Calculated properties

compound, space group, theory, remark, result
TiMnCa2Sr2Ge2O12, "P1, triclinic", HSE06 hybrid DFT, -, calculated band gap with spin-orbit coupling 2.95 eV
Cu9GeV3Se12, "Cmm2, orthorhombic", r2SCAN meta-GGA, -, calculated band gap with spin-orbit coupling 0.21 eV
W9Hg2O27, "Cm, monoclinic", HSE06 hybrid DFT, -, calculated band gap with spin-orbit coupling 0.71 eV; density 7.56 g/cm³; energy above competing phases 32 meV/atom
Y8MnFe4Sc2GaO24, Cc, HSE06 hybrid DFT, -, calculated band gap with spin-orbit coupling 2.73 eV
W6HgO18, "Pmc21, orthorhombic", HSE06 hybrid DFT, -, calculated band gap with spin-orbit coupling 0.66 eV; density 7.27 g/cm³; energy above competing phases 28 meV/atom
In4CaNa15O9F11, "Pm, monoclinic", HSE06 hybrid DFT, -, calculated band gap with spin-orbit coupling 1.74 eV
Ti3AlTbCa3O12, "Pc, monoclinic", B3LYP, 4f levels left out, calculated band gap with spin-orbit coupling 4.62 eV